Simulation summary

At the transition-state theory on r2SCAN+rVV10 level, the reaction N-H* + MoO2Cl2 → N-MoO2Cl* + HCl at a full inhibitor layer of CF3C2H4SH (bound by CF3C2H4SH + NH2* → C3H4SF3* + NH3; 3.4 per nm²) on amorphous Si3N4 with 4.3 NH2 and 4.3 NH per nm² (1.16 nm² cell, gas at 10 Pa) (remark: not checked against measurements; an unconfirmed saddle; its edge-sharing tetrahedra may be unusually reactive; one patch of a glass that a learned potential made; the slab has a lower form; with estimated vibrations) shows a log10 of the prefactor of the reaction from the adsorbed state in s⁻¹ (400 °C) of 12.4 and a log10 of the rate constant of the reaction from the adsorbed state in s⁻¹ (400 °C) of 1.6.
According to transition-state theory on r2SCAN+rVV10, the reaction HfCp(NMe2)3 → Hf(C5H5)(NMe2)2* + NMe2* (HfCp(NMe2)3 = (cyclopentadienyl)tris(dimethylamido)hafnium) at a full inhibitor layer of isopropanol (bound by iPrOH → C3H7O* + ½ H2; 3.8 per nm²) on bare Ru(0001) (1.57 nm² cell, gas at 10 Pa) (remark: not checked against measurements; from a constrained structure, not a true saddle; the inhibitors move aside, over an unknown barrier; with estimated vibrations) has a log10 of the prefactor of the reaction from the adsorbed state in s⁻¹ (250 °C) of 8.4 and a log10 of the rate constant of the reaction from the adsorbed state in s⁻¹ (250 °C) of -13.9.
At the transition-state theory on r2SCAN+rVV10 level, the reaction triazole → C2H2N3* + H* (by N-H scission; triazole = 1,2,4-triazole) on bare W(110) (1.13 nm² cell, gas at 10 Pa) (remark: this method missed its lab check on sticking probabilities; with estimated vibrations) shows a log10 of the prefactor of the reaction from the adsorbed state in s⁻¹ (250 °C) of 14.5 and a log10 of the rate constant of the reaction from the adsorbed state in s⁻¹ (250 °C) of 3.1.
At the transition-state theory on r2SCAN+rVV10 level, the reaction AcOH → OAc* + H* (by O-H scission, opening one of the surface's Si-O bonds; AcOH = acetic acid) on methylated amorphous SiO₂ with 2.8 Si-CH₃/nm² and 1.4 OH/nm² (model of SiOCH) (in-plane cell area 1.45 nm², pressure of the gas 10 Pa) (remark: this method missed its lab check on sticking probabilities; a lower, reacted state exists; one patch of a glass that a learned potential made; the slab may have a lower form; with estimated vibrations) shows a log10 of the prefactor of the reaction from the adsorbed state in s⁻¹ (250 °C) of 11.6 and a log10 of the rate constant of the reaction from the adsorbed state in s⁻¹ (250 °C) of -2.5.